compound	case	functional	remark	harmonic frequency [1/cm]
a-InGaZnO<sub>4</sub> with 6.9 surface OH sites per nm²	band of the O-H stretch of OH bonded to Ga and In (one mode per cell) at the reacting site before the step O-H* + WF6 → O-WF5* + HF, 1.2 nm² cell	PBEsol	such values missed their lab check in r2SCAN+rVV10; one small patch, and a learned potential made the glass	3670